Computed values

formula, system, theory, remark, shortest bond from adsorbate C to surface Ta [Å], largest change in C-C bond length on adsorption [Å], largest change in C-O bond length on adsorption [Å]
"phenol adsorbed on bare cubic TaN(100), distorted", "coverage 0.65 per nm², intact", r2SCAN+rVV10, "the thin slab distorts; the surface is metastable, as it has a lower form", 2.31, 0.140, -0.017